Simulation summary

Sr2TaNO3 (Immm), +3% biaxial strain in the (001) plane by LDA → computed electronic band gap 0.64 eV
ilmenite CdSnO3 (R-3), -1.2% uniaxial strain along [1-100] by evGW@r2SCAN → computed electronic band gap 3.07 eV [experiment: unstrained CdSnO3 (ilmenite, R-3): band gap = 3.07 eV]
CrB-type ScSi by HSE06 → computed electronic band gap 0.00 eV [experiment: band gap = 0 eV (metallic, no gap)]
indium nickel antimonide InNiSb (F-43m, no. 216) by MS2 → computed electronic band gap 0.00 eV
U3Si (I4/mcm), +3.6% biaxial strain in the (100) plane by HSE06 → computed electronic band gap 0.00 eV [experiment: unstrained U3Si (I4/mcm): band gap = 0 eV (metallic, no gap)]
tungsten selenide WSe2 (Pa-3, no. 205), at p = 8 GPa by HSEsol → computed electronic band gap 0.00 eV [experiment: WSe2 (2H) at ambient pressure: band gap = 1.2 eV (indirect, bulk, approximate)]
manganese titanium fluoride MnTiF6 (P-1, no. 2), under biaxial strain of -1% in the (010) plane by GW (G0W0 from r2SCAN) → computed electronic band gap 4.59 eV
C28H16N2 (C2/c, no. 15), at p = 6 GPa by rVV10 (remark: doubtful: the cell isn't fully relaxed) → computed electronic band gap 1.24 eV